Computed values

- tetragonal Ta2WO3(210) in P4/mmm, #123: r²SCAN surface energy γ 1.84 J/m²